Hf2Se in C2/m by r2SCAN+rVV10 => net magnetic moment μ 0.0 μB/atom
Na3BaH5 (sodium barium hydride) in Cmcm by r²SCAN => net magnetic moment μ 0.0 μB/atom
CaCd2TeO6 in Pc by r²SCAN => net magnetic moment μ 0.0 μB/atom
Zr6Pd11 intermetallic in C2/m by r²SCAN => net magnetic moment μ 0.0 μB/atom
Ba4Pd5P3 (barium palladium phosphide) in P1 by r²SCAN => net magnetic moment μ 0.0 μB/atom
MgHf2 in P-3m1 by r2SCAN+rVV10 => net magnetic moment μ 0.0 μB/atom
ThCu2Si2 in I4/mmm by r²SCAN => net magnetic moment μ 0.0 μB/atom
Mo8B4H in P-42m by r²SCAN => net magnetic moment μ 0.0 μB/atom
CaHf(BO3)2 in R-3 by r²SCAN => net magnetic moment μ 0.0 μB/atom
ThCr2Si2-type BaRh2As2 in I4/mmm by GGA-PBE => net magnetic moment μ 0.0 μB/atom
Nb3Ir in Pm-3n by r²SCAN => net magnetic moment μ 0.0 μB/atom
DyScS3 (dysprosium scandium sulfide) in Pnma by r²SCAN (remark: 4f moments left out) => net magnetic moment μ 0.0 μB/atom
Ir6Sn4GeB2 in Amm2 by r²SCAN => net magnetic moment μ 0.0 μB/atom
potassium trichloride in Pbcn by r2SCAN+rVV10 => net magnetic moment μ 0.0 μB/atom
LaSeBr in R-3m by r2SCAN+rVV10 => net magnetic moment μ 0.0 μB/atom
SnGeO3 in P212121 by HSE06+D3 => net magnetic moment μ 0.0 μB/atom
Ca2Zn intermetallic in I4/mmm by r²SCAN => net magnetic moment μ 0.0 μB/atom
TaMoBeB in Amm2 by r²SCAN => net magnetic moment μ 0.0 μB/atom
Tl3OBr in P63/mmc by HSE06+D3 => net magnetic moment μ 0.0 μB/atom
LiSrCuSe2 (lithium strontium copper selenide) in Pnma by r2SCAN+rVV10 => net magnetic moment μ 0.0 μB/atom
BaCu2S2 (barium copper sulfide) in C2/m by r²SCAN => net magnetic moment μ 0.0 μB/atom
TaS2Cl2 in C2/m by HSE06+D3 => net magnetic moment μ 0.0 μB/atom
In6TeO12 in R-3 by r²SCAN => net magnetic moment μ 0.0 μB/atom
Ho2NiAuSb2 in P-4m2 by GGA-PBEsol (remark: 4f moments left out) => net magnetic moment μ 0.0 μB/atom